monoclinic hafnia, C–Sn complex (C_O–Sn_Hf) | PBE0 (remark: some electrons of C_O–Sn_Hf(-4) may be the host's own) | trap level Et − Ev (2−/4−) 5.97 eV
Al2Ca3N4 (#15), Ca vacancy (V_Ca), Wyckoff 4e, x = 0, y = 0.1, z = 0.25 | HSE | trap level Et − Ev (1−/2−) 0.62 eV | trap depth Ec − Et (1−/2−) 3.12 eV